Ca2Au2Cu3 (C2/m) (-2.4% uniaxial strain along [001]) was studied in r2SCAN, where its lattice parameter along the a axis equals 10.04 Å, its unit-cell edge length b equals 4.451 Å, its lattice parameter c equals 6.262 Å, its density ρ equals 8.429 g/cm³, its mean NN distance equals 2.657 Å and its smallest first-neighbour distance of copper equals 2.466 Å.
CdCs4H2Sb2Zn (#6) was studied in HSE06, where its lattice parameter along the a axis equals 7.901 Å, its unit-cell edge length b equals 4.681 Å, its lattice parameter c equals 10.94 Å, its density ρ equals 4.163 g/cm³, its mean NN distance equals 2.597 Å and its angle between the a and c axes of the conventional cell equals 109.8 degrees.